A (170) slab of Hf2ZrAs in Cmcm was studied in r2SCAN, where its WF equals 3.9 eV.
Within r2SCAN, ZrNb3 in Immm is found to have an equilibrium crystal shape (ECS) elongation of 1, an equilibrium crystal shape (ECS) flatness of 1.01, a weighted surface energy of the Wulff shape of 1.991 J m-2, an energy of formation of a 5 nm nanocrystal of 0.369 eV/atom and a sphericity of the Wulff shape of 0.96.
Within r2SCAN, RhAsSe in P213 is found to have a formation enthalpy of -0.7 eV/atom.
CuMg2InSe4 in I-42m was studied in r2SCAN, where its volume equals 25 Å³ per atom.